Calculated properties

| crystal | system | functional | remark | oxygen-17 quadrupolar coupling C_Q [MHz] |
|---|---|---|---|---|
| low-density amorphous InGaZnO4 (4.75 g/cm³) | O atom (bonded to 1 In, 1 Ga and 2 Zn; 3.20 Å from the defect) at interstitial H (charge +1; as a hydroxyl; nearest metals Ga at 2.2 Å, Zn at 2.3 Å, Zn at 2.4 Å, In at 3.1 Å and Ga at 3.1 Å) | LAK on r2SCAN geometries | such values missed their lab check; a learned potential made the glass; includes a lasting rearrangement of the glass | -2.65 |